Calculated properties

| crystal | space group | system | theory | paramagnetic DMFT band gap [eV] | DMFT quasiparticle mass enhancement m*/m$_b$ | linear specific-heat coefficient γ (DMFT, per f.u.) [mJ/(mol K²)] | maximum persistent local magnetic moment along one axis in the paramagnetic state (DMFT) [μ_B] | largest single-axis instantaneous local moment from dynamical mean-field theory [μ_B] |
|---|---|---|---|---|---|---|---|---|
| Sr2FeAlPO3 | P4/nmm | double counting: following, kelvin: 600 | PBEsol+DMFT at 600 K, paramagnetic | 0.0 | 1.88 | 7.8 | 0.68 | 1.94 |